SrNiPdGa2 in I-4m2 / r2SCAN / imaginary dielectric function ε2 (interband only) at 3 eV 7.2 / imaginary dielectric function ε2 (interband only) at 5 eV 5.1
SrIrAl6 in P4/mmm / r2SCAN / width of the hyperbolic region 0.00 eV / average interband ε₂ between 800 and 2500 nm 37
Sr2CaMg3Sn4 in P-4m2 / r2SCAN / colour parameter L* 75 / CIELAB red-green coordinate a* -1 / b* (CIELAB color) -4 / metric chroma C*ab 4
Li15Au4 in I-43d / r2SCAN / average interband ε₂ between 800 and 2500 nm 40
La5Sn4 in C2/m / r2SCAN / number of electrons in occupied 5d states per La atom 2.1 / barycentre of the filled part of the La 5d band referenced to the Fermi energy -1.54 eV / number of electrons in occupied 4f states per La atom 0.1 / barycentre of the filled part of the La 4f band referenced to the Fermi energy -1.22 eV / number of electrons in occupied 5s states per Sn atom 1.4 / barycentre of the filled part of the Sn 5s band referenced to the Fermi energy -7.13 eV
Y4InSi in P21/m / r2SCAN / bulk modulus under hydrostatic loading 52.8 GPa
CsKPo in Pnma / r²SCAN+rVV10 / V/N 47.5 A^3/atom
C3H9ClOPdS in P21/c / r²SCAN+rVV10 / formation energy -0.29 eV per atom